freestanding (010)-oriented monoclinic HfO₂ (P21/c) thin film with a thickness of 6 cation layers, O adatoms bound as peroxide, 1 per 26 Å² on each surface by r²SCAN+rVV10 (remark: not checked against measurements) → ECoN in cation layer 1 from the surface (mean of both sides) 6.6, ECoN in cation layer 2 from the surface (mean of both sides) 6.7, ECoN in cation layer 3 from the surface (mean of both sides) 6.6
O-deficient, Ca-doped monoclinic ZrO₂ (P21/c), 3.12% of cation sites holding Ca and 1.56% of O sites empty for charge neutrality, epitaxially strained to the (111) plane of the polar phase at +1% biaxial strain, in its own lowest-energy orientation, single Zr₃₁CaO₆₃ SQS by r²SCAN+rVV10 → unit-cell volume per cation site 33.68 Å^3, mean in-plane stress (tensile positive) -4.5 GPa